DFT results

The (001) surface of LaFe2Si2 in I4/mmm (ending in half a plane of La over Si) was studied in r²SCAN, where its E_surf equals 1.42 J m⁻². Within r²SCAN, the (100) surface of LaRh2Ga2 in P4/nmm (ending in LaRh2Ga2 over LaRh2Ga2) is found to have an E_surf of 1.38 J m⁻². The (001) surface of HfMoSi in Pnma (ending in Hf over Si) was studied in r²SCAN, where its E_surf equals 2.59 J m⁻². Within r²SCAN, the (01-18) surface of Hf3NbC4 in R-3m (terminated by Hf3NbC4 over Hf3NbC4) is found to have an E_surf of 1.72 J m⁻². The (001) surface of LaCu2O4 in I4_1/a (terminated by half a plane of Cu over 2 O) was studied in r²SCAN, where its E_surf equals 1.24 J m⁻². Within r²SCAN, the (110) surface of MgBeS2 in I-42d (terminated by S over MgBe) is found to have an E_surf of 0.64 J m⁻². Within r²SCAN, the (10-11) surface of kagome Fe3Sn2 in R-3m (ending in Sn over Fe) is found to have an E_surf of 1.05 J m⁻². Within r²SCAN, the (011) surface of Ba3MgGeN4 in Pnna (terminated by half a plane of MgN2 over Ba) is found to have an E_surf of 1.01 J m⁻². The (10-10) surface of Y3Ir2PdSn3 in P-62m (ending in half a plane of YPdSn over Sn) was studied in r²SCAN, where its E_surf equals 1.32 J m⁻². Within r²SCAN, the (104) surface of MnFe3Si8 in P4/mmm (ending in 4 Si over MnFe3) is found to have an E_surf of 1.64 J m⁻². Within r²SCAN+rVV10, the (10-1) surface of SnC2O4 in C2/c (terminated by O over O and C) is found to have an E_surf of 0.22 J m⁻². Within r²SCAN, the (001) surface of SmCuS2 in P21/c (ending in half a plane of S over Cu) is found to have an E_surf of 0.71 J m⁻².